DFT results

| crystal | space group | case | method | remark | result |
|---|---|---|---|---|---|
| In2Al2NP3 | P3m1 | (11-20) surface, 5.8 Å film | HSE12s | - | conduction band minimum below the vacuum level 4.04 eV |
| Ba5Ge2Bi | Fmmm | Al substituting for Ge, 1 in 8 | HSE | - | substitution energy 1.25 eV |
| monoclinic lead cadmium selenide PbCd2Se3 | C2/c | neutral interstitial F atom, 36 atoms/cell | r²SCAN | - | maximum atomic displacement in the host lattice 0.587 angstrom |
| monoclinic lanthanum tungsten oxide La2WO6 | P21/c | substitutional N impurity at the O site (site 2 of 3), sublattice concentration 1/24 | GGA-PBEsol | - | total spin magnetic moment of the cell 1 μ_B; max. atomic spin moment m_s 0.631 μ_B |
| tetragonal AgInSn2 intermetallic | P4/mmm | (110)-oriented surface, d_slab = 4.7 Å | r2SCAN+SOC | - | surface energy γ 0.45 J m-2 |
| orthorhombic Mg2S2SeZn | Cmc21 | (110)-oriented surface, d_slab = 12.0 Å | vdW-DF-cx | doubtful: it includes the strain energy of another functional's geometry | surface energy γ 0.61 J m-2 |
| hexagonal zirconium aluminum carbide Zr4AlC3 | P63/mmc | neutral interstitial Zr, 48 atoms/cell | r²SCAN | - | electronic density of states near the Fermi level (within about 0.4 eV) 0.228 states/eV per atom |
| N2O6Pd | - | neutral O vacancy (site 1 of 3) in a sheet, supercell size: 36 atoms, reference: pure elements | DFT-LDA | doubtful: it includes the strain energy of another functional's geometry | E_form 1.29 eV |